DFT results

At the LDA level, Co₄PtCu in P6̄, #174 shows a single-crystal elastic constant C13 of 155.9 GPa, a single-crystal elastic constant C33 of 439.6 GPa, a single-crystal elastic constant C44 of 83.94 GPa, a largest local magnetic moment (spin contribution) of 1.661 μ_B, a magnetocrystalline anisotropy energy (positive for an easy axis) of -0.018 meV/atom and a K_u of -0.260 MJ/m³. According to r²SCAN, FePd₃Ni₄ in I4/mmm, #139 has a single-crystal elastic constant C13 of 163.1 GPa, a single-crystal elastic constant C33 of 255.2 GPa, a single-crystal elastic constant C44 of 116.5 GPa, a largest local magnetic moment (spin contribution) of 3.333 μ_B, a polycrystalline Poisson's ratio ν (Hill average) of 0.312 and a longitudinal wave velocity of the polycrystalline aggregate of 5.519 km/s. According to WC, K5AgO2Se in P4/mmm has a single-crystal elastic constant C13 of 17.31 GPa, a single-crystal elastic constant C33 of 69.54 GPa, a single-crystal elastic constant C44 of 8.12 GPa, a polycrystalline Poisson's ratio ν (Hill average) of 0.308, a longitudinal wave velocity of the polycrystalline aggregate of 4.110 km/s and a transverse sound velocity v_t of the polycrystalline aggregate of 2.165 km/s. According to r2SCAN+rVV10, MnFe₃In₄ in P4/mmm, #123 (remark: doubtful: it relaxed to a cell whose proportions differ from the given one's by over 8%) has a single-crystal elastic constant C13 of 57.13 GPa, a single-crystal elastic constant C33 of 137.6 GPa, a single-crystal elastic constant C44 of 48.86 GPa, a largest local magnetic moment (spin contribution) of 3.769 μ_B, a M_orb for the most magnetic atomic species of 0.009 μ_B and a polycrystalline Poisson's ratio ν (Hill average) of 0.285.